## InGa2Y2ScN6 [Amm2]
r²SCAN results
mean distance from Y to its 5 nearest neighbours: 2.269 Å

## InGa2YSc2N6 [Amm2]
r²SCAN results
mean distance from Y to its 5 nearest neighbours: 2.246 Å